Computed values

Formula	Space group	Theory	States at the Fermi level per eV per atom of its element (Ba 5d)	States at the Fermi level per eV per atom of its element (Pd 4d)	States at the Fermi level per eV per atom of its element (Ag 4d)
Ba<sub>4</sub>PdAg<sub>2</sub>	C2/m	r2SCAN	0.70	0.044	0.022